Computed values

We ran LDA on r2SCAN+rVV10 geometries on a free-standing (100) film of 6 cation layers cut from polar orthorhombic (Pca21) ZrO2 (polar axis c, 1×2 cell, bare, doped with 1 Ca for Zr and 1 O vacancy per 51 Å² cell, dopants in the second cation layer) (remark: not checked against measurements) and found that its solution energy per Ca, taking up rock-salt CaO and giving off monoclinic ZrO<sub>2</sub> is 0.428 eV per Ca and its E<sub>vac</sub> offset change vs. undoped film (dopant-side face − far face) is 0.49 eV.